We ran r2SCAN on Ti4Ta4C5N3 (R-3m) and found that its formation energy is -1.19 eV/atom.